{"compound": "monoclinic lithium monophosphide (010)", "space_group": "#14", "system": "slab thickness = 12.3 Å", "method": "HLE17", "VBM depth below vacuum [eV]": 5.12}
{"compound": "monoclinic digallium pentatelluride", "space_group": "#12", "system": "2D sheet, 2L", "method": "r2SCAN+D4", "VBM depth below vacuum [eV]": 5.05}
{"compound": "InNbO3", "system": "neutral In-on-Nb antisite in a sheet, 30-atom cell", "method": "HSE", "remark": "doubtful", "VBM depth below vacuum [eV]": 5.06}
{"compound": "hexagonal ScSH (112̄0)", "space_group": "#187", "system": "slab thickness = 3.5 Å", "method": "DFT-LDA", "VBM depth below vacuum [eV]": 6.20}